Simulation summary

Calculations on SiBiP [Pc, #7] with r2SCAN+rVV10 yield a nearest neighbours (Si–P) of 2.25 Å and a nearest neighbours (Si–Bi) of 2.72 Å.